Calculated properties

Within RPBE, the (001) CePd₇Au₄ surface (space group #2) is found to have a work function φ of 4.80 eV.
Within r2SCAN, the (202̄1) ordered Zr₀.₂₅Ti₀.₇₅ surface (space group #194) is found to have a work function φ of 3.86 eV.
the (150) Hf₃Zr₆N surface (space group #36) was studied in r2SCAN, where its work function φ equals 3.23 eV.
the (102) CaNi₂Si₂ surface (space group #139) (non-spin-polarized) was studied in r2SCAN, where its work function φ equals 3.48 eV.
The (120) surface of La3AuO (space group Pnma) was studied in r2SCAN, where its work function φ equals 2.57 eV.
the (110) L12 PaIr₃ surface was studied in r2SCAN, where its work function φ equals 4.00 eV.
the (101̄0) 413 MAX phase AlTi₄N₃ surface was studied in PBEsol, where its work function φ equals 3.56 eV.
the (010) CaBi₂ surface (space group #63) was studied in r²SCAN+rVV10, where its work function φ equals 3.56 eV.
Within r2SCAN, the (101̄1) AlB2-type molybdenum diboride surface is found to have a work function φ of 4.94 eV.
the (112̄0) Ta₄Nb₂W₃ surface (space group #164) was studied in r2SCAN, where its work function φ equals 4.76 eV.
the (100) HgSb₂ surface (space group #98) was studied in r²SCAN+rVV10, where its work function φ equals 4.49 eV.
Within r2SCAN, the (221) surface of YNi4Pt (space group Cmmm) is found to have a work function φ of 3.99 eV.
Within r2SCAN, the (100) VMo₄Si₃ surface (space group #140) is found to have a work function φ of 4.00 eV.
Within r2SCAN, the (112̄6) Ca₃Cu₂Al₇ surface (space group #166) is found to have a work function φ of 3.55 eV.
the (001) MgMnGe surface (space group #129) was studied in r2SCAN, where its work function φ equals 3.46 eV.
the (101) La₂SbO₂ surface (space group #139) was studied in r2SCAN, where its work function φ equals 3.66 eV.
Within r2SCAN, the (101̄2) ordered Mn₅Sn₁.₅Ge₁.₅ surface (space group #189) is found to have a work function φ of 4.28 eV.
The (321) surface of Nb6IrAu (space group Pm-3) was studied in r2SCAN, where its work function φ equals 3.92 eV.
the (131) ordered HfGa₁.₅Al₀.₅ surface (space group #65) was studied in r2SCAN, where its work function φ equals 4.30 eV.
Within r2SCAN, the (110) AuIn₃ surface (space group #86) is found to have a work function φ of 4.03 eV.
Within r2SCAN, the (211) surface of NaLaPb2 (space group P4/mmm) is found to have a work function φ of 3.11 eV.
The (100) surface of CuSbTe (space group C2/m) was studied in r²SCAN+rVV10, where its work function φ equals 4.03 eV.
Within r²SCAN+rVV10, the (103) surface of SrNi2As2 (space group I4/mmm) (no spin) is found to have a work function φ of 3.82 eV.
The (101) surface of KCd11(CN2)12 (space group C2/m) was studied in r2SCAN, where its work function φ equals 5.24 eV.
the (103) Ta₂NbC₃ surface (space group #71) was studied in r2SCAN, where its work function φ equals 3.59 eV.
Within r2SCAN, the (111) A15 Ta₃Sb surface is found to have a work function φ of 3.91 eV.
the (111) YGe₂ surface (space group #63) was studied in r2SCAN, where its work function φ equals 3.78 eV.
Within r2SCAN, the (112) surface of Sc2Ge (space group Pnma) is found to have a work function φ of 3.58 eV.
Within r2SCAN, the (310) surface of Sc5CN4 (space group I4/m) is found to have a work function φ of 4.18 eV.
Within r2SCAN, the (100) Ba₂O surface (space group #129) is found to have a work function φ of 2.09 eV.
Within r2SCAN, the (111) TiFePt₂ surface (space group #139) is found to have a work function φ of 4.46 eV.
the (101) Ta₂V₃Si₃ surface (space group #72) was studied in r2SCAN, where its work function φ equals 4.31 eV.